Calculated properties

ZrGeO<sub>4</sub> (I-4m2); GW (G0W0 from PBE); calculated minimum direct energy gap 5.517 eV